DFT results

monoclinic zirconium oxide (P21/c), Pt_Zr, charge -1, spin 1/2, about C1 symmetry, nucleus: Pt with 6 O at 1.98 to 2.29 Å, part of the defect and with the most spin by HSE06 (remark: transition-metal guests' couplings missed their lab check; this charge is never the stable one; the orbital term is left out, and may be large) -> anisotropic ¹⁹⁵Pt hyperfine coupling constant b (A∥ = a + 2b) 247 MHz